Calculated properties

Formula	Symmetry	Case	Theory	Remark	net magnetization [μB/atom]
ordered CuBr$_{0.5}$Cl$_{1.5}$	Pm, #6	-	optB88-vdW	-	0.0
CuNiO2	-	(100) film, about 7 Å thick (on the ordered crystal's own axes)	r²SCAN	-	0.5
Eu2RuH6	Fm-3m	-	PBEsol	-	1.6
Co$_4$TaTi$_5$	P4/mmm, #123	(110)-oriented surface, slab thickness = 8.3 Å	r²SCAN	doubtful	0.1
CoHfInNi	F-43m, #216	(110)-oriented surface, slab thickness = 8.7 Å	HSEsol	-	0.3
TiMn2Ga3	-	(100) film, about 8 Å thick ({110} on the underlying tetragonal axes)	PBEsol	doubtful	0.8
AmClO	P4/nmm, #129	-	PBEsol	-	2.0
TbCuSb2	P4/nmm	(101) surface, 7.8 Å film	PBEsol	-	1.5
FeCoSn4	I422	-	PBEsol	-	0.2
FePt$_2$W	I4/mmm, #139	(100)-oriented surface, slab thickness = 3.8 Å	HSE06	-	0.8
FePdRh	P4/nmm, #129	(110)-oriented surface, slab thickness = 7.6 Å	PBEsol	-	1.2
Co3Si	Pmmn	-	HSE06	-	1.2
MnPtSe$_4$	C2/m, #12	ultrathin sheet, 1 ML	LDA	not the ground state	0.5
FeGeMn$_2$	-	slab cut parallel to the (110) plane, thickness ≈ 8 Å	HSE06	-	2.5
CaCoF$_4$	I4$_1$/a, #88	(001)-oriented surface, slab thickness = 5.5 Å	LDA	-	0.5
AlF$_5$V	Immm, #71	-	HSEsol	-	0.4